Crystal	Space group	Theory	Result
ilmenite silver metaantimonate	R-3, rhombohedral	Kwant, on bands from HSE06 with spin-orbit coupling	peak forward tunnelling current -3.1 log₁₀ of A/cm²; tunnelling resistance at zero bias 1.16 log₁₀ of Ω cm²; tunnelling current at a reverse bias of 0.3 V 1 log₁₀ of A/cm²
CoFe3P4O16	Pm, monoclinic	r²SCAN+U	formation energy -2.12 eV/atom
Cu2Ca	Fd-3m, cubic	r2SCAN meta-GGA	formation energy -0.06 eV/atom
KEuIrH6	F-43m	r2SCAN meta-GGA	largest atomic moment 6.83 μB; magnetisation 0.72 T; lead of parallel spins over the best other order 2 meV per magnetic atom